Cd3Hg4ZnS8 (Pm), neutral S vacancy (site 3 of 8), 32-atom cell, from the pure elements / HSE06 (remark: doubtful: it includes the strain energy of another functional's geometry) / defect formation energy 1.81 eV